| Compound | Space group | Method | Magnetization M [μ_B/atom] |
|---|---|---|---|
| Y2CdS4 thiospinel | - | r2SCAN+D4 | 0.0 |
| Na2CdS2 | Pnma | r2SCAN+rVV10 | 0.0 |